Formula	Symmetry	Case	Functional	Remark	Substitution energy [eV]
Ag-Pd-Sn compound Ag2PdSn	P-6m2	In_Pd center, 1 in 9	PBEsol	doubtful	-1.23
MgCd2Zn3O6	Pm	In substituting for Cd (site 1 of 2), 1 in 4	HSE06	doubtful: it includes the strain energy of another functional's geometry	-0.58
beta-bismuth tetratitanate	-	In_Ti center (site 2 of 2), 1 in 8	r²SCAN	doubtful: it includes the strain energy of another functional's geometry	7.10
L12 NbRu3	-	Sc_Nb center, 1 in 8	HSE06	doubtful: it includes the strain energy of another functional's geometry	0.61
CdCu2S2Se2Si	C2	Tl_Cd center, 1 in 4	r2SCAN+D3(BJ)-ATM	-	1.35
wolframite-type indium orthoniobate	-	Li_In center, 1 in 8	r2SCAN+rVV10	-	4.39
ordered YTe0.5Se0.5	R3m	Br_Se center, 1 in 7	rVV10	doubtful: it includes the strain energy of another functional's geometry	1.59
cubic Y2O3	Ia-3	Cd substituting for Y (site 1 of 2), 1 in 16	MACE-MPA-0 (machine-learned potential)	-	6.81
AsGa4N3	Cm	Mg_Ga center (next to 3 N), 1 in 16	LDA	doubtful: it includes the strain energy of another functional's geometry	-0.69
Nb3Te4	P63/m	Mo substituting for Nb, 1 in 12	PBEsol	-	0.82
C3Si2W	P3m1	B_C center (next to 4 Si), 1 in 12	HSE06	doubtful: it includes the strain energy of another functional's geometry	1.55
La3Rh2In3	P31m	Hg substituting for In, 1 in 9	BEEF-vdW	doubtful: it includes the strain energy of another functional's geometry	0.18
auricupride (AuCu3)	-	Mn_Cu center, 1 in 24	MACE-MPA-0 (machine-learned potential)	-	0.11
Sc-Co-In compound Sc3CoIn	P63/mmc	Rh_Co center, 1 in 6	PBEsol	-	-0.66
Cd5Se3Te4Zn2	P1	Al_Cd center (site 5 of 5), 1 in 10	PBEsol	-	0.56
lead hafnium zirconium oxide (Pb3HfZr2O9)	P3m1	Bi_Pb center (site 3 of 3), 1 in 9	r²SCAN	-	2.44
As2GaIn6P5	Cm	Sb_As center (site 1 of 2), 1 in 6	r2SCAN+rVV10	-	0.70
hafnium zirconium tin selenide (HfZr2SnSe8)	P-3m1	Nb_Hf center, 1 in 4	optB88-vdW	doubtful: it includes the strain energy of another functional's geometry	2.11
alpha-MoB2	P6/mmm	Zn substituting for Mo, 1 in 8	PBEsol+D3(BJ)	-	1.95
TiP-type zirconium monophosphide	-	Nb_Zr center, 1 in 16	MACE-MPA-0 (machine-learned potential)	-	1.36
Pb7S2Se3Te2	P-1	I_Se center (site 1 of 2), 1 in 6	PBEsol	-	0.33
silver(I) carbonate	P21/m	Be_C center, 1 in 6	BEEF-vdW	doubtful: it includes the strain energy of another functional's geometry	-0.13
AsB5N4	Imm2	Ge_B center (next to 3 N), 1 in 25	PBEsol	-	5.15
La-Cu-In compound LaCu4In	F-43m	Sr_La center, 1 in 4	PBEsol	-	0.79